Computed values

Q: What does PBEsol give for AlGaSe₃ quintuple layer of α-In₂Se₃ type (Se-Ga-Se-Al-Se from the top) (polar starting point (bottom metal in tetrahedra, top metal in octahedra), relaxed) (remark: not checked against measurements; another form is lower than the polar one)?
A: The VBM energy with the top-side vacuum level set to zero is -6.027 eV and the conduction band minimum relative to the top vacuum level is -4.982 eV.

Q: What does rev-vdW-DF2 give for AbbA–CaaC–AbbA–BccB-stacked 4L GaS (stacking written from the bottom layer up, anion sites capitalized) (remark: not checked against measurements)?
A: The VBM energy with the top-side vacuum level set to zero is -5.938 eV and the conduction band minimum relative to the top vacuum level is -4.188 eV.

Task: estimate the HSE06 on r2SCAN+rVV10 geometries result for single-layer HfSe₂ capped with an oppositely oriented CdCl₂ monolayer in the AbC AcB arrangement (stacking written from the bottom layer up, anion sites capitalized, lattice mismatch fully accommodated by strain) (remark: not checked against measurements).
Answer: valence band edge Ev at the zone centre relative to the vacuum above the top surface -6.115 eV, projected weight of the highest-energy valence band state on layer 1 from the bottom 100 %, projected weight of the highest-energy valence band state on layer 2 from the bottom 0.00 %, vacuum-aligned CBM at M (top-side vacuum reference) -4.751 eV, proportion of the conduction-band-edge state localised in layer 1 from the bottom 100 % and proportion of the conduction-band-edge state localised in layer 2 from the bottom 0.00 %

Task: estimate the r2SCAN+rVV10 result for monolayer ZrSSe on monolayer SnSe₂, S-Zr-Se from the bottom, in AbC BcA stacking (stacking written from the bottom layer up, anion sites capitalized, lattice mismatch fully accommodated by strain) (remark: not checked against measurements).
Answer: VB maximum at 0.24 of the Γ-to-M segment (upper vacuum level set to zero) -6.286 eV, projected weight of the highest-energy valence band state on layer 1 from the bottom 99 %, projected weight of the highest-energy valence band state on layer 2 from the bottom 1 %, vacuum-aligned CBM at M (top-side vacuum reference) -5.358 eV, proportion of the conduction-band-edge state localised in layer 1 from the bottom 58 % and proportion of the conduction-band-edge state localised in layer 2 from the bottom 42 %

Q: What does HSE06 on r2SCAN+rVV10 geometries give for an antiparallel bilayer of CdI₂-type ZnBr₂ on ZrS₂ with AbC BaC stacking (stacking written from the bottom layer up, anion sites capitalized, lattice mismatch fully accommodated by strain) (remark: not checked against measurements)?
A: The valence band edge Ev at the zone centre relative to the vacuum above the top surface is -7.100 eV, the projected weight of the highest-energy valence band state on layer 1 from the bottom is 100 %, the projected weight of the highest-energy valence band state on layer 2 from the bottom is 0.00 %, the vacuum-aligned CBM at M (top-side vacuum reference) is -5.023 eV, the proportion of the conduction-band-edge state localised in layer 1 from the bottom is 100 % and the proportion of the conduction-band-edge state localised in layer 2 from the bottom is 0.00 %.

Q: What does optB86b-vdW give for monolayer boron phosphide on a polar monolayer of CuInP2Se6 (2×2 on 1×1 cells, the polar layer strained to fit, the polar layer's dipole away from boron phosphide, which lies on its side without the Cu) (remark: not checked against measurements)?
A: The VBM energy with the top-side vacuum level set to zero is -5.302 eV and the conduction band minimum relative to the top vacuum level is -4.796 eV.

Q: What does LDA give for an α-In₂Se₃-type Ga₂S₂Se monolayer ordered S-Ga-Se-Ga-S upward (polar starting point (bottom metal in tetrahedra, top metal in octahedra), relaxed) (remark: not checked against measurements)?
A: The VBM energy with the top-side vacuum level set to zero is -6.306 eV and the conduction band minimum relative to the top vacuum level is -5.357 eV.

Q: What does r2SCAN+rVV10 give for a bilayer of GaSe-type In2SeTe (Se-In-In-Te from the bottom) on GaSe-type In2SeTe (Te-In-In-Se from the bottom) in AbbA BaaB stacking (sites lettered from the bottom, anions in capitals) (remark: not checked against measurements)?
A: The highest valence-band energy minus the top-side vacuum energy, at 0.12 of the way from the Γ point to the K point is -5.485 eV, the projected weight of the highest-energy valence band state on layer 1 from the bottom is 50 %, the projected weight of the highest-energy valence band state on layer 2 from the bottom is 50 %, the CBM energy at the Γ point referenced to the top-surface vacuum level is -4.195 eV, the proportion of the conduction-band-edge state localised in layer 1 from the bottom is 50 % and the proportion of the conduction-band-edge state localised in layer 2 from the bottom is 50 %.

Task: estimate the rev-vdW-DF2 with spin-orbit coupling result for an antiparallel bilayer of H-WTe2 on PtS2 in AbC BaB stacking (stacking written from the bottom layer up, anion sites capitalized, lattice mismatch fully accommodated by strain) (remark: not checked against measurements).
Answer: VBM at K relative to the vacuum level above -4.648 eV, projected weight of the highest-energy valence band state on layer 1 from the bottom 6 %, projected weight of the highest-energy valence band state on layer 2 from the bottom 94 %, conduction band edge Ec at 0.70 of the Γ–K distance from the zone center, relative to the vacuum level on the upper side -4.481 eV, proportion of the conduction-band-edge state localised in layer 1 from the bottom 95 % and proportion of the conduction-band-edge state localised in layer 2 from the bottom 5 %

Q: What does LDA give for top-layer PtSSe (Se-Pt-S from the bottom) over bottom-layer GaS, AbbA BcA stacking (stacking written from the bottom layer up, anion sites capitalized, lattice mismatch fully accommodated by strain) (remark: not checked against measurements)?
A: The VBM energy with the top-side vacuum level set to zero is -6.481 eV and the conduction band minimum relative to the top vacuum level is -4.951 eV.

Task: estimate the rev-vdW-DF2 with spin-orbit coupling result for a bilayer of H-MoSeTe (Se-Mo-Te from the bottom) in AbA CaC stacking (stacking written from the bottom layer up, anion sites capitalized) (remark: not checked against measurements).
Answer: VBM at K relative to the vacuum level above -4.264 eV, projected weight of the highest-energy valence band state on layer 1 from the bottom 98 %, projected weight of the highest-energy valence band state on layer 2 from the bottom 2 %, conduction band edge Ec at 0.58 of the Γ–K distance from the zone center, relative to the vacuum level on the upper side -3.647 eV, proportion of the conduction-band-edge state localised in layer 1 from the bottom 9 % and proportion of the conduction-band-edge state localised in layer 2 from the bottom 91 %

Q: What does r2SCAN+rVV10 give for a bilayer of PtSSe (Se-Pt-S from the bottom) on PtSSe (S-Pt-Se from the bottom) in AbC BcA stacking (stacking written from the bottom layer up, anion sites capitalized) (remark: not checked against measurements)?
A: The highest valence-band energy minus the top-side vacuum energy, at 0.25 of the way from the Γ point to the K point is -6.447 eV, the projected weight of the highest-energy valence band state on layer 1 from the bottom is 50 %, the projected weight of the highest-energy valence band state on layer 2 from the bottom is 50 %, the conduction band edge Ec at 0.80 of the Γ–K distance from the zone center, relative to the vacuum level on the upper side is -5.117 eV, the proportion of the conduction-band-edge state localised in layer 1 from the bottom is 50 % and the proportion of the conduction-band-edge state localised in layer 2 from the bottom is 50 %.